{"formula": "SiO₂/4H-SiC (polar faces)", "case": "C atom (bonded to 1 C at 1.37 Å and 2 Si at 1.78 Å; bonded to the added C; 5.9 Å into the 4H-SiC from the interface at the Si face (0001) of 4H-SiC) at interstitial C (charge 0; spin moment 2 μB; 6.8 Å into the 4H-SiC from the interface at the Si face (0001) of 4H-SiC) in a stack", "xc": "HSE06", "remark": "one small model of the interface", "intrinsic-atomic-orbital (IAO) charge of C (ground state) [e]": -0.65}